First-principles data

The (100) face of PbCaO2 in Pmma, #51 (4.9 Å film) was studied in LAK, where its calculated Eg (direct) equals 2.458 eV.
The (100) face of Tl2CdSnTe4 in I-42m, #121 (8.7 Å film) was studied in PBE0@PBE, where its calculated Eg (direct) equals 2.223 eV.